formula; space group; system; method; remark; surface energy γ [J/m2]; expt.
(1 0 2)-oriented chalcopyrite ZnGeAs₂ surface; I4̄2d; -; r²SCAN; -; 0.74; -
(1 0 1)-oriented La₄O₄TeS₂ surface; Amm2; -; r²SCAN; may be polar; 0.70; -
Sr2Rh12As7; P-6; (0001) surface; r²SCAN; -; 1.38; -
Sr₂FeTaO₆ (strontium iron tantalum oxide); P2₁/c; (1 1 2) facet; r²SCAN; -; 1.27; -
In2TeSe; P-6m2; (10-13) surface; r²SCAN; -; 0.40; -
TaVO₄ (tantalum vanadium oxide); I4₁md; (1 0 0) facet; r²SCAN; -; 0.94; -
(0001)-oriented LaZrSbO₆ surface; P312; -; r²SCAN; perhaps lowered by a distortion; 1.05; -
Ni2In-type CaF2; P63/mmc; (11-22) surface; r2SCAN+rVV10; perhaps lowered by a distortion; 0.42; CaF2 (Fm-3m): surface energy 0.45 J/m² (experimental)
(0 1 1)-oriented CsAs₂Te₄ surface; P1̄; -; r2SCAN+rVV10; -; 0.25; -
Cs2NaSbCl6 double perovskite; Fm-3m; (100) surface; r2SCAN+rVV10; -; 0.24; -
CuCd₂GaTe₄ (copper cadmium gallium telluride); I4̄; (1 0 3) facet; r2SCAN+rVV10; -; 0.52; -
Ba-Cu-Sn compound BaCuSn₂; Cmcm; (1 3 1) facet; PBEsol; -; 0.64; -
(1 1 1)-oriented monoclinic Sr₂ScSbO₆ surface; -; -; r²SCAN; -; 1.43; -
Th₃OsTe₂ (thorium osmium telluride); C2/m; (0 0 1) facet; r²SCAN; -; 0.81; -
HfZrSb (hafnium zirconium antimonide); Pnma; (2 1 0) facet; r²SCAN; -; 1.40; -
Hf₂IrGe (hafnium iridium germanide); P2₁/m; (1 1 1) facet; r²SCAN; -; 1.54; -
Cs2RbTe3; C2/m; (021) surface; r²SCAN; perhaps lowered by a distortion; 0.14; -
Pb₇SnTe₈ (lead tin telluride); Fm3̄m; (2 1 0) facet; r2SCAN+rVV10; -; 0.41; -
Fe-Ga-Al compound Fe₃GaAl; R3̄m; (011̄2) facet; r²SCAN; perhaps lowered by a distortion; 1.68; -
Ca₆ZrO₈ (calcium zirconium oxide); Fm3̄m; (1 0 0) facet; r²SCAN; -; 0.83; -
Ti₄SnN₃ (titanium tin nitride); P6₃/mmc; (101̄2) facet; r²SCAN; -; 1.62; -
TlFeBr₃ (thallium iron bromide); Pnma; (1 1 1) facet; r2SCAN+rVV10; may be polar; 0.34; -
Cu8In; P-31m; (2-1-12) surface; r²SCAN; -; 1.36; -
Nb2MnFe3; P63/mmc; (21-30) surface; r²SCAN; -; 2.67; -
Th-Al compound ThAl₂; Fd3̄m; (1 1 0) facet; r²SCAN; -; 1.33; -
K3Pd2O4; Cmcm; (010) surface; r²SCAN; -; 0.34; -
La₃Sc₅O₁₂ (lanthanum scandium oxide); Ia3̄d; (2 1 1) facet; r²SCAN; -; 1.43; -
WMo₂O₆ (tungsten molybdenum oxide); P2₁/c; (0 1 1) facet; r²SCAN; -; 1.71; -
Y₄P₃ (yttrium phosphide); R3̄m; (0001) facet; r²SCAN; -; 0.98; -
Li2Cu3; I4/mmm; (001) surface; r²SCAN; -; 0.83; -
Y₆Pt₂C (yttrium platinum carbide); C2/m; (1 0 1) facet; r²SCAN; perhaps lowered by a distortion; 0.98; -
(0 1 1)-oriented AgGaTeSe surface; I2₁2₁2₁; -; r²SCAN; -; 0.29; -